Computed values

ordered In0.5Al0.5N (R3m), biaxially strained by -1.5% in the (10-10) plane by DFT-HSE06 → calculated lowest direct bandgap 2.001 eV; vs expt.: In0.5Al0.5N (alloy, wurtzite, P63mc): optical gap = 2.56 eV (film, sputtered on sapphire, degenerate n-type 10^20-10^21 cm-3, Burstein-Moss shifted)
Y2SiGeO7 (P21/m) by DD-RSH-CAM → calculated electronic band gap 8.2 eV